Computed values

gallium nitride, Fe in an interstitial position, q = +2, spin state 2S = 4 by DFT-HSE06 (remark: the force constants are rough) → on-site force constant of Fe along the softest direction 9.7 eV/Å², Fe self-force constant in the principal direction of intermediate stiffness 16.4 eV/Å², on-site force constant of Fe along the stiffest direction 16.4 eV/Å²